DFT results

layered hexagonal phase of ZnO with a cadmium cation fraction of 8.33%, constrained to stay flat, film constrained in plane to the (0001) net of the wurtzite phase, equibiaxial strain +1%, alloy modeled by one Zn44Cd4O48 SQS by HSE06 on r2SCAN+rVV10 geometries (remark: not checked against measurements) => energy difference from the wurtzite film, E − E_film(wurtzite) 229.9 meV per formula unit
layered hexagonal phase of GaN with an indium cation fraction of 16.7%, constrained to stay flat, film constrained in plane to the (0001) net of the wurtzite phase, equibiaxial strain +1%, alloy modeled by one Ga40In8N48 SQS by PBEsol (remark: not checked against measurements) => energy difference from the wurtzite film, E − E_film(wurtzite) 481.8 meV per formula unit